| compound | space group | system | functional | remark | result | lab value |
|---|---|---|---|---|---|---|
| MoPt2Cu(110) surface | P4/mmm, tetragonal | d_slab = 7.8 Å | r²SCAN | - | calculated band gap 0.00 eV | - |
| ZnSnBi2 | I-42d, tetragonal | substitutional Pb on the Sn site, 1-in-8 replacement | r²SCAN | - | electronic DOS in a window of about ±0.4 eV centered on the Fermi energy 0.125 states/eV per atom | - |
| manganese monoboride (MnB) | Cmcm, orthorhombic | (100)-oriented surface, d_slab = 7.3 Å | GGA-PBEsol | - | surface energy 3.94 J m-2 | - |
| Sr2Pd4AuGa3 | P-4m2, tetragonal | substitutional Zn on the Ga site (5-fold site), 16.7% Zn doping | rMS-RPBEl | - | electronic DOS in a window of about ±0.4 eV centered on the Fermi energy 0.440 states/eV per atom | - |
| Cu3NiAl6 | Amm2, orthorhombic | - | r2SCAN+rVV10 | doubtful: it includes the strain energy of another functional's geometry | enthalpy of formation -0.21 eV/atom | - |
| MgIrAgIn | F-43m, cubic | substitutional Pt on the Ag site, 1-in-8 replacement | r²SCAN | - | lattice parameter along the a axis 6.470 Å; ⟨d⟩ from the doped site to its 8 NNs 2.765 Å; atomic volume change ΔΩ/Ω0 -0.709 % | - |
| Ti2TaFe(110) surface | P4/mmm, tetragonal | d_slab = 6.3 Å | HSE | - | electronic DOS in a window of about ±0.2 eV centered on the Fermi energy 0.541 states/eV per atom | - |
| Rh2O3(II)-type aluminum(III) oxide | - | substitutional P on the O site (site 1 of 2), 1-in-24 replacement | HSE | - | calculated maximum gap around the Fermi energy 2.456 eV; calculated ε(lowest unoccupied) − ε(highest occupied) 1.778 eV; total spin magnetic moment of the cell 1 μB; largest on-site spin moment 0.372 μB | undoped Al2O3 (phase not stated): band gap = 8.8 eV |
| MgLa2YN | P4/mmm, tetragonal | - | AM05 | - | electronic DOS in a window of about ±0.4 eV centered on the Fermi energy 0.868 states/eV per atom | - |
| chromium diphosphide (CrP2) | - | (100)-cut slab, ≈7 Å thick, Cr → Mo substitution at the outermost Cr sites | r²SCAN | - | work function φ 4.53 eV | - |
| Sc4GeTe3 | Cmmm, orthorhombic | substitutional I on the Te site (site 2 of 2), 1-in-12 replacement | PET-MAD-S 1.6 (machine-learned potential) | - | substitution energy 1.19 eV | - |
| Fe2Co | I4/mmm | (110) surface, 9.9 Å film | r2SCAN+rVV10 | - | electronic DOS in a window of about ±0.2 eV centered on the Fermi energy 0.523 states/eV per atom; spin polarization around the Fermi energy -53.38 %; largest on-site spin moment 3.082 μB | - |
| Rb2NaMnO4 | P21/m | Tc substituting for Mn, 1 in 4 | DD-RSH-CAM | doubtful | calculated maximum gap around the Fermi energy 4.169 eV | - |
| Zr2Pd9Ge | P4/mmm | neutral Zr-on-Pd antisite (site 4 of 4), 24-atom cell | rev-vdW-DF2 | - | electronic DOS in a window of about ±0.4 eV centered on the Fermi energy 0.365 states/eV per atom | - |
| anti-B-sesquioxide-type trimagnesium dinitride | C2/m, monoclinic | neutral vacancy on the Mg sublattice (site 4 of 5), in the magnesium-rich limit, using a cell of 45 atoms | GGA-PBEsol | - | defect formation enthalpy ΔHf 4.64 eV | - |
| La4SnAsS2 | P2/m, monoclinic | substitutional Si on the As site, 1-in-4 replacement | HSE | - | substitution energy 2.19 eV | - |
| Cd3Zn3S5Se | P1, triclinic | - | r²SCAN | - | calculated maximum gap around the Fermi energy 1.515 eV; calculated ε(lowest unoccupied) − ε(highest occupied) 1.515 eV | - |
| Ge2Si5C | I-4, tetragonal | - | LDA | - | calculated band gap 0.18 eV | - |
| rock-salt GaN | Fm-3m | Ta substituting for Ga, 1 in 27 | LDA | doubtful: it includes the strain energy of another functional's geometry | substitution energy -0.93 eV | - |
| CaIr4Si2(001) surface | P4_2/mnm, tetragonal | d_slab = 5.7 Å | HSE | - | electronic DOS in a window of about ±0.2 eV centered on the Fermi energy 0.623 states/eV per atom | - |
| LaYPS(11-20) surface | R3m, rhombohedral | d_slab = 8.1 Å | MACE-MPA-0 (machine-learned potential) | - | surface energy 1.12 J m-2 | - |
| Ca2Cu3ZnGe4 | P-4m2, tetragonal | neutral B interstitial, 30-atom supercell | HSE | - | electronic DOS in a window of about ±0.4 eV centered on the Fermi energy 0.269 states/eV per atom | - |
| NiIn3 | P4_2/mnm, tetragonal | - | PET-OMat-S (machine-learned potential) | - | Hill shear modulus 18.70 GPa; Hill-averaged Young's modulus 50.69 GPa; elastic constant C11 88.82 GPa; elastic constant C12 45.65 GPa; elastic constant C13 48.74 GPa; elastic constant C33 66.70 GPa | - |
| strontium tin oxide (SrSnO3) | C222_1, orthorhombic | substitutional N on the O site (site 1 of 4), 1-in-24 replacement | r2SCAN50 | - | calculated ε(lowest unoccupied) − ε(highest occupied) 5.512 eV; total spin magnetic moment of the cell 1 μB; largest on-site spin moment 0.758 μB | - |
| BaMgAsH(101) surface | P4/nmm, tetragonal | d_slab = 11.9 Å | HSE | - | calculated minimum direct band gap 2.229 eV | - |
| Ca6Sn2O | Fm-3m | - | r²SCAN | - | lattice parameter along the a axis 9.833 Å | - |
| In4Ga3Sb7 | Cm, monoclinic | substitutional Ge on the In site (site 1 of 4), 1-in-12 replacement | PET-OMat-S (machine-learned potential) | - | substitution energy 0.63 eV | - |
| Ca2Ru2O7 | I4_1/amd, tetragonal | substitutional Zn on the Ru site, 1-in-8 replacement | r2SCAN+rVV10 | - | substitution energy 1.51 eV | - |
| Mg2ZnWO6 | R3, rhombohedral | substitutional Au on the Mg site (site 2 of 2), 1-in-8 replacement | HSE | - | calculated maximum gap around the Fermi energy 1.817 eV; calculated ε(lowest unoccupied) − ε(highest occupied) 0.000 eV; total spin magnetic moment of the cell 1 μB; largest on-site spin moment 0.544 μB | - |
| Mg5PdZn2 | Fmmm, orthorhombic | substitutional Cu on the Pd site, 1-in-4 replacement | rev-vdW-DF2 | doubtful | electronic DOS in a window of about ±0.4 eV centered on the Fermi energy 0.315 states/eV per atom | - |
| CdI2-type hafnium(IV) telluride | - | substitutional Ga on the Hf site, 1-in-9 replacement | rev-vdW-DF2 | doubtful: it includes the strain energy of another functional's geometry | substitution energy 2.65 eV | - |
| Y2Ni3Cu | P6_3/mmc, hexagonal | neutral Cu-on-Y antisite defect, 36-atom supercell | HISS | - | electronic DOS in a window of about ±0.4 eV centered on the Fermi energy 0.358 states/eV per atom | - |